Simulation summary

CaNiSn (P4/nmm) | PBEsol (remark: without LO-TO splitting) | maximum zone-center phonon frequency (no LO-TO splitting) 205 cm-1
YSc2Al2N5 (Cm) | r²SCAN+D3(BJ) | relative permittivity εr (electronic contribution, averaged over directions) 7.594 | isotropically averaged refractive index n(λ → ∞) 2.756
Ti3Mo5 (Fmmm) | PBEsol | ρ(300 K) 16.0 uOhm cm
Cd6SeTe5 (R3) | r2SCAN (remark: without LO-TO splitting) | maximum zone-center phonon frequency (no LO-TO splitting) 166 cm-1
MoW2 (Cmme) | rMS-RPBEl | D(E) averaged from about 0.2 eV below to about 0.2 eV above EF 0.507 states/eV per atom
Na2PtS2 (Immm) | PBEsol (remark: doubtful) | electron effective mass 0.39 mₑ
Sc9Hf2Zr (Immm), -1.5% uniaxial strain along [010] | rev-vdW-DF2 | D(E) averaged from about 0.4 eV below to about 0.4 eV above EF 1.573 states/eV per atom
LaInTe2 (R3m), +1% uniaxial strain along [11-20] | r2SCAN | atomic volume 38.3 Å³ per atom
chalcopyrite ZnSnN2 (I-42d), -1% biaxial strain in the (001) plane | r²SCAN+D3(BJ) | calculated bandgap energy 0.40 eV
Cs2TeCl4I2 (I4/m) | r2SCAN (remark: without LO-TO splitting) | maximum zone-center phonon frequency (no LO-TO splitting) 260 cm-1
Cs2KRbAg2Sb2 (Pm) | PET-OMAD-S (machine-learned potential) | incompressibility 15 GPa
Sn7GeAs8Se8 (P2) | PET-OMat-S+D3(BJ) (machine-learned potential) | atomic volume 27.9 Å³ per atom
PtZn2Al (P63/mmc) | BLYP | atomic volume 16.9 Å³ per atom
thortveitite (Sc2Si2O7) (C2/m) | r2SCAN | average distance from Sc to its 6 nearest neighbors 2.131 angstrom
La2AuZn3 (Pmm2) | HSE03 | calculated bandgap energy 0.00 eV
TiRuPtAl (F-43m) | LDA | atomic volume 13.9 Å³ per atom